Calculated properties

Task: estimate the HSE06 with spin-orbit coupling where it matters, averaged at 300 K, over all directions result for FeSbS (space group P2_1/c).
Answer: mean hole mass in HSE06 0.73 mₑ

Q: What does r2SCAN give for MnRh5Zn6 (space group Immm)?
A: The formation energy is -0.45 eV/atom.